- MoSi₂ (molybdenum disilicide), surface step with line direction [11̄1] on the (110) plane, C11b structure, unreconstructed, one layer high, from the vicinal (3 2 -1) surface with terraces 9.8 Å wide, second lowest-energy edge termination in PBEsol at midway chemical potentials, whose least coordinated atom is Si with 5 neighbours, with 1 more Si atom per period than the crystal and its terraces would have, for the Si atom with 5 neighbours within 3.13 Å: PBEsol atomic shift from the bulk-truncated position perpendicular to the vicinal plane (positive toward the vacuum) 0.10 Å, mean bond strain with respect to the bulk crystal 0.6 %
- Mo (molybdenum) in Im3̄m, surface step with line direction [1̄11] on the (211) plane, unreconstructed, one layer high, from the vicinal (734) surface with terraces 15.5 Å wide, mean over the Mo atoms with 8 neighbours within 3.25 Å: PBEsol atomic shift from the bulk-truncated position perpendicular to the vicinal plane (positive toward the vacuum) -0.18 Å, mean bond strain with respect to the bulk crystal -2.8 %, centre of the occupied d band (εd − EF) -2.20 eV
- NiAl in Pm-3m, step along [011] on the Al-ended (100) surface, unreconstructed, one layer high, from the vicinal (2 -1 1) surface with terraces 4.0 Å wide, second lowest-energy edge termination in PBEsol at midway chemical potentials, whose least coordinated atom is Ni with 8 neighbours, with 1 fewer Al atom per period than the crystal and its terraces would have, for the Al atom with 8 neighbours within 2.98 Å: PBEsol atomic shift from the bulk-truncated position perpendicular to the vicinal plane (positive toward the vacuum) -0.05 Å, mean bond strain with respect to the bulk crystal -0.8 %
- Ru (ruthenium) in P6₃/mmc, (0001)-oriented surface, 17.0 Å slab, relaxed in the 1×1 cell, cut between atomic planes 2.13 Å apart, for the Ru atom 2.05 Å below the outermost atom: r²SCAN outward displacement from the ideal bulk position 0.00 Å, in-plane displacement from the bulk position 0.00 Å, Bader charge 0.06 e, closest Ru–Ru separation 2.574 Å
- RuAl (ruthenium aluminide) in Pm3̄m, step along [010] on the Al-terminated (100) surface, unreconstructed, one layer high, from the vicinal (301) surface with terraces 8.9 Å wide, second lowest-energy edge termination in PBEsol at midway chemical potentials, whose least coordinated atom is Al with 8 neighbours, with 0.5 fewer Al atoms per period than the crystal and its terraces would have, for the Al atom with 11 neighbours within 3.09 Å: PBEsol atomic shift from the bulk-truncated position perpendicular to the vicinal plane (positive toward the vacuum) -0.04 Å, mean bond strain with respect to the bulk crystal -0.8 %
- CoSi₂ (cobalt disilicide), B-steps, running along a close-packed direction with triangular microfacets, on the (111) surface, fluorite structure, unreconstructed, terrace ending in a whole Si-Co-Si layer, one layer high, from the vicinal (221) surface with terraces 10.8 Å wide, third lowest-energy edge termination in PBEsol at midway chemical potentials, whose least coordinated atom is Co with 4 neighbours, with 1 fewer Si atom per period than the crystal and its terraces would have, for the Co atom with 7 neighbours within 2.76 Å: PBEsol atomic shift from the bulk-truncated position perpendicular to the vicinal plane (positive toward the vacuum) 0.04 Å, mean bond strain with respect to the bulk crystal -0.5 %, centre of the occupied d band (εd − EF) -2.23 eV
- Cu in Fm-3m, step along [1-12] on the (110) surface, unreconstructed, one layer high, from the vicinal (7 5 -1) surface with terraces 6.2 Å wide, for the Cu atom with 7 neighbours within 3.03 Å: PBEsol atomic shift from the bulk-truncated position perpendicular to the vicinal plane (positive toward the vacuum) -0.08 Å, mean bond strain with respect to the bulk crystal -2.0 %, centre of the occupied d band (εd − EF) -2.40 eV